{"formula": "FeBrCl", "sg": "Cmc21", "case": "element: Fe", "xc": "PBEsol+U+V (U and V by linear response)", "highest PBEsol+U+V on-site magnetic moment [μB]": 3.62}